First-principles data

Calculations on a trivalent silicon defect (neighbors: 2 Ge + 1 O) near the interface of Si-lattice-matched strained Si0.75Ge0.25(001) with a HfO2-on-SiO2 dielectric (0.4 Å into the Si0.75Ge0.25 from interface 4, the lower (001) face of Si0.75Ge0.25 against SiO2, total charge 0, reaction: Si-H + H2S → Si-SH + H2) with r2SCAN (remark: one path at one site in one model; the products have a lower arrangement; not checked against measurements) yield an energy of the final state relative to the neutral passivated site alone and H2S in the gas of 0.00 eV.